ZrWMn in Imma, no. 74
functional: r²SCAN
shear modulus: 79.2 GPa
modulus of elasticity: 206 GPa
ν: 0.30
mass density: 10.8 g/cc
bulk modulus −V(∂P/∂V): 168 GPa
elastic anisotropy index Aᵁ: 0.23

MgMo2O4 in Cm, no. 8
functional: r2SCAN+U
shear modulus: 55.9 GPa
modulus of elasticity: 148 GPa
ν: 0.32
mass density: 5.70 g/cc
bulk modulus −V(∂P/∂V): 119 GPa
elastic anisotropy index Aᵁ: 1.0